Simulation summary

crystal & system & theory & d$_{min}$(Ge_ads-Rh_surf) [Å] \\
\hline
GeH$_4$ adsorbed on the bare (111) facet of Rh & coverage 1.01 per nm², reacted: split into GeH (on Rh) and 3 × H (on Rh), 3 Ge-H bonds opened & RPBE & 2.40 \\